Calculations on IrO₂ (P4₂/mnm) with DFT (PBEsol) yield an enthalpy of formation of -0.88 eV atom⁻¹. Measurements on IrO2 (P42/mnm) find a formation enthalpy of -241.5 kJ/mol (298 K).